Computed values

| formula | space group | case | functional | remark | result |
|---|---|---|---|---|---|
| RhAl4 | I4/m | - | DFT-LDA | doubtful: the average over energy may be far from the value at the Fermi level itself, and can even change the other way | N(E) within ~0.4 eV of E_F 0.385 states/eV per atom |
| tetragonal As2Nb2SiSn | P-4m2, tetragonal | 1 + 1 superlattice | DFT-LDA | - | N(E) within ~0.4 eV of E_F 0.308 states/eV per atom |
| Cu3Au-type Ni3Pt | - | - | OFR2 | - | N(E) within ~0.4 eV of E_F 1.380 states/eV per atom; spin polarisation of the electronic states near the Fermi level -54.41 %; largest on-site spin moment 0.735 μB |
| ZrHf2Se | Cmcm | - | HSE06 hybrid DFT | - | N(E) within ~0.4 eV of E_F 0.443 states/eV per atom |
| hexagonal O2Sc4TiZr | P-6m2, hexagonal | 1 + 1 superlattice | DFT-LDA | - | N(E) within ~0.4 eV of E_F 0.960 states/eV per atom |
| monoclinic Au2HfHgLi2 | Cm, monoclinic | - | HSE06 hybrid DFT | - | N(E) within ~0.4 eV of E_F 0.302 states/eV per atom |
| hexagonal FeSe2Zr6 | P-62m, hexagonal | - | DFT (PBEsol) | - | N(E) within ~0.4 eV of E_F 0.811 states/eV per atom |
| orthorhombic IrPtSi2 | Pmc2_1, orthorhombic | 1 + 1 superlattice | vdW-DF3-opt1 | - | N(E) within ~0.4 eV of E_F 0.167 states/eV per atom |